Computed values

Calculations on Ba4NaCuO6 [C2/m] with r2SCAN (remark: doubtful: the cell and its end members may not have kept one structure) yield an energy of mixing from Ba2NaO3 and Ba2CuO3 in the Immm structure of -135.8 meV/atom.